With HSE06 hybrid DFT, we obtain for the point defect Cd_Si in diamond cubic Si [No. 227] (charge 0, spin 1, about C3v symmetry, nucleus: Cd with 4 Si at 2.47 to 2.58 Å, part of the defect, 2.57 Å from the atom with the most spin) (remark: the ground state is unsure; the isotropic part lacks core polarization) an isotropic ¹¹¹Cd hyperfine coupling a of 163 MHz and an axial ¹¹¹Cd hyperfine coupling b (A∥ = a + 2b) of 36.8 MHz.